First-principles data

[r²SCAN] cuspidine-type Pr4Ga2O9: mean Bader basin volume (Pr) = 18.0 Å³, mean Bader basin volume (Ga) = 9.8 Å³, mean Bader basin volume (O) = 16.5 Å³
[r²SCAN+U] DyFe2PaO8 (I-4m2, #119) (remark: 4f levels left out): energy above hull = 195 meV/atom, density = 6.56 g/cm³, net moment without 4f moments = 0.00 μB per formula unit
[r²SCAN shifted to the HSE06 gap] Hf3Ni4Sb2As2 (I-42m, #121): refractive index at 589 nm (across c) = 4.65, refractive index at 589 nm (along c) = 4.55
[r²SCAN+rVV10] NaCd2ScCl8 (P2/m): field gradient Vzz (Sc) = 2.54 ×10²¹ V/m², field gradient's asymmetry (Sc) = 0.06, quadrupole coupling size (Sc) = 13.5 MHz, highest NQR line (Sc) = 2.89 MHz
[r²SCAN+rVV10 shifted to the HSE06 gap] RbCuCl4 (C2/c, #15): refractive index at long wavelengths = 2.15, electronic permittivity = 4.63, refractive index at 589 nm = 2.93, birefringence at long wavelengths = 0.416, birefringence at 589 nm = 0.946, onset of direct absorption at 1 per μm = 1.90 eV
[r²SCAN] Ta5NbW4 (P4/mmm, #123) (remark: metallic, and in good metals electrons carry most of the heat): bulk over shear modulus = 3.86, longitudinal sound speed = 4.35 km/s, transverse sound speed = 1.91 km/s, mean sound speed = 2.16 km/s, Debye temperature = 250 K, minimum lattice thermal conductivity = 0.69 W/(m K)
[r²SCAN] ZrAu3Zn (C2/m, #12): formation energy = -0.5 eV per atom
[r²SCAN+rVV10] BaPd4Bi12 (Im-3, #204): field gradient's asymmetry (Bi) = 0.82, quadrupole coupling size (Bi) = 125 MHz, highest NQR line (Bi) = 19.6 MHz
[r²SCAN+rVV10] TlScSnCl6 (P312, #149): calculated least direct gap with spin-orbit coupling = 3.19 eV
[r²SCAN] Ti2GeSi (P2_1/m, #11): nearest neighbours (Si–Si) = 2.40 Å, nearest neighbours (Ge–Ge) = 2.55 Å, nearest neighbours (Ti–Ge) = 2.56 Å, nearest neighbours (Ti–Si) = 2.56 Å
[r²SCAN] La3Al4Ge2 (C2/m, #12): states at the Fermi level per eV per atom of its element (La 5d) = 0.62, states at the Fermi level per eV per atom of its element (La 4f) = 0.056, states at the Fermi level per eV per atom of its element (Al 3p) = 0.15, states at the Fermi level per eV per atom of its element (Ge 4s) = 0.012, states at the Fermi level per eV per atom of its element (Ge 4p) = 0.091
[r²SCAN] CaYAl (P6_3/mmc, #194): mean Bader basin volume (Ca) = 16.0 Å³, mean Bader basin volume (Y) = 21.3 Å³, mean Bader basin volume (Al) = 45.2 Å³